* amorphous Al2O3 with a surface fluorine density of 7.2 nm⁻², surface Al atom (bonded to 4 O; 2.7 Å below the surface's top heavy atom): r²SCAN on r²SCAN+rVV10 geometries (remark: one small patch, and a learned potential made the glass; the surface is metastable, as it has a lower form) Al Bader charge (ground state) 2.49 e, Bader charge on Al in the core-hole state, including the charge of the hole 2.94 e